Simulation summary

crystal  case  method  remark  result
amorphous indium gallium zinc oxide with an atomic ratio of In:Ga:Zn = 2:1:3  O atom (bonded to 2 In and 1 Zn; 3.14 Å from the defect) at an O vacancy (charge 0; the missing O was bonded to 2 In and 1 Zn; nearest metals Zn at 1.7 Å, In at 1.9 Å, In at 2.1 Å, In at 3.3 Å and Zn at 3.5 Å)  LAK on r2SCAN geometries  such values missed their lab check; a learned potential made the glass; it may ionize in a larger cell  C_Q(¹⁷O) 4.06 MHz
low-density a-InGaZnO₄ model with ρ = 5.53 g·cm⁻³  O atom (bonded to 2 In, 1 Ga and 1 Zn at 2.02 to 2.13 Å), sample 6, generated by quenching, no defect introduced  LAK on r2SCAN geometries  such values missed their lab check; a learned potential made the glass  C_Q(¹⁷O) -2.30 MHz
amorphous indium gallium zinc oxide with an atomic ratio of In:Ga:Zn = 4:2:3  O atom (bonded to 2 Ga and 2 Zn at 1.83 to 2.42 Å), sample 2, generated by quenching, no defect introduced  LAK on r2SCAN geometries  such values missed their lab check; a learned potential made the glass  C_Q(¹⁷O) 2.01 MHz
amorphous indium gallium zinc oxide with an atomic ratio of In:Ga:Zn = 2:1:2  O atom (bonded to 2 In and 2 Ga; 2.88 Å from the defect) at an O vacancy holding one H (charge +1; as H on metal; the missing O was bonded to 1 In, 1 Ga and 2 Zn; nearest metals Zn at 2.0 Å, Zn at 2.0 Å, Ga at 2.2 Å, In at 2.9 Å and Zn at 3.1 Å)  LAK on r2SCAN geometries  such values missed their lab check; a learned potential made the glass; includes a lasting rearrangement of the glass  C_Q(¹⁷O) -2.65 MHz
amorphous In-Zn oxide (In:Zn = 5:1)  O atom (bonded to 3 In and 1 Zn; 1.85 Å from the defect) at interstitial H (charge +1; as a hydroxyl; nearest metals In at 2.4 Å, Zn at 2.5 Å, In at 2.6 Å, Zn at 2.9 Å and In at 3.2 Å)  r²SCAN  such values missed their lab check; a learned potential made the glass  C_Q(¹⁷O) 1.64 MHz; electric-field-gradient (EFG) asymmetry η 0.70
a-GaZnO (Ga:Zn = 1:2)  O atom (bonded to 1 Ga and 3 Zn at 1.87 to 2.14 Å), sample 1, generated by quenching, no defect introduced  r2SCAN with semicore states  such values missed their lab check; a learned potential made the glass  C_Q(¹⁷O) 3.28 MHz
amorphous indium gallium zinc oxide with an atomic ratio of In:Ga:Zn = 3:1:2  O atom (bonded to 1 In, 2 Ga and 1 Zn; 3.11 Å from the defect) at an O vacancy (charge +2; the missing O was bonded to 2 In and 1 Ga; nearest metals In at 2.2 Å, In at 2.5 Å, Ga at 3.0 Å, Ga at 3.1 Å and In at 3.3 Å)  r²SCAN  such values missed their lab check; a learned potential made the glass; includes a lasting rearrangement of the glass  C_Q(¹⁷O) -3.82 MHz; electric-field-gradient (EFG) asymmetry η 0.84
a-InZnO (In:Zn = 1:3)  O atom (bonded to 2 In and 2 Zn; to 2 In and 3 Zn without the defect; 2.84 Å from the defect) at interstitial H (charge -1; as a hydroxyl; nearest metals Zn at 2.3 Å, Zn at 2.4 Å, In at 2.7 Å, Zn at 2.7 Å and Zn at 2.8 Å)  r²SCAN  such values missed their lab check; a learned potential made the glass; it may ionize in a larger cell; metals trap two of the electrons, and in HSE06 such forms are almost never as stable as charge +1  C_Q(¹⁷O) -1.40 MHz; electric-field-gradient (EFG) asymmetry η 0.47
a-InZnO (In:Zn = 1:1)  O atom (bonded to 3 In and 1 Zn; 3.07 Å from the defect) at interstitial H (charge -1; as H on metal; nearest metals In at 1.7 Å, In at 1.9 Å, In at 2.7 Å, In at 2.8 Å and In at 3.4 Å)  HSE06 on r2SCAN geometries  such values missed their lab check; a learned potential made the glass; usually not the lowest form at this charge; the sign means little, as η is near 1  C_Q(¹⁷O) -3.20 MHz
amorphous In₂O₃  O atom (bonded to 4 In at 2.06 to 2.45 Å) (the lower in coupling of 2 such), sample 2, generated by quenching, no defect introduced  LAK on r2SCAN geometries  such values missed their lab check; a learned potential made the glass  C_Q(¹⁷O) 1.25 MHz
amorphous In-Ga-Zn oxide (In:Ga:Zn = 3:2:1)  O atom (bonded to 3 In; 3.53 Å from the defect) at interstitial H (charge +1; as a hydroxyl; nearest metals Ga at 2.4 Å, In at 2.6 Å, In at 2.9 Å, In at 2.9 Å and In at 3.1 Å)  LAK on r2SCAN geometries  such values missed their lab check; a learned potential made the glass; includes a lasting rearrangement of the glass  C_Q(¹⁷O) 4.49 MHz
a-InGaO (In:Ga = 1:1)  O atom (bonded to 4 In; 2.81 Å from the defect) at an O vacancy holding two H (charge +2; as one H on metal and a hydroxyl; the missing O was bonded to 1 In and 2 Ga; nearest metals Ga at 1.6 Å, In at 2.1 Å, Ga at 2.7 Å, Ga at 3.0 Å and In at 3.2 Å)  LAK on r2SCAN geometries  such values missed their lab check; a learned potential made the glass  C_Q(¹⁷O) 1.66 MHz